compound & symmetry & system & functional & remark & result \\
\hline
BaCaZrTiO6 & P4mm & - & SevenNet-0 (machine-learned potential) & - & C11 203.0 GPa; C12 93.08 GPa; C13 82.58 GPa; C33 67.06 GPa; C44 -33.55 GPa \\
WCr2PtC & P4/mmm & - & TM & - & density of electronic states g(E) within roughly 0.4 eV on either side of the Fermi level 0.797 states/eV per atom; maximum spin magnetic moment on a single atom 1.315 μB \\
RhCu & Pm-3m & - & r²SCAN & - & cell volume per atom 12.8 Å^3/atom \\
CaTeF6 & C2/m & - & HSE12 & - & calculated lowest direct band-gap energy E_dir 6.132 eV \\
Ru5Ir2Si2Ge2 & P3m1 & - & r²SCAN & - & calculated bandgap 0.00 eV \\
Nb3SnC & Cmcm & - & LDA & - & density of electronic states g(E) within roughly 0.2 eV on either side of the Fermi level 0.634 states/eV per atom \\
BaMgSi & P63/mmc & - & r²SCAN & - & lowest q = 0 optical phonon frequency ν_opt (minus sign if imaginary) 64.21 cm^-1 \\
carbon disulfide & Cmce & at 0.5 GPa & LDA & doubtful: it relaxed to a cell whose proportions differ from the given one's by over 8% & directionally averaged hole effective mass (harmonic mean) 0.879 m₀ \\
NaSrRhF6 & P312 & (0001) in-plane biaxial strain of +2.4%, no out-of-plane cell relaxation & TASK & doubtful & average electron effective mass 6.68 m₀ \\
C20H8N2S4 & P2_1 & at 3 GPa & r2SCAN+D3(BJ) & - & lowest q = 0 optical phonon frequency ν_opt (minus sign if imaginary) 13.88 cm^-1 \\
C14H12N2O4 & P-1 & - & HSE06+D3 & - & longest O–X distance (X = first-shell neighbor) 1.226 Å \\
C6Al2Cl10N2S4 & P-1 & at 0.5 GPa & rVV10 & - & directionally averaged hole effective mass (harmonic mean) 2.644 m₀ \\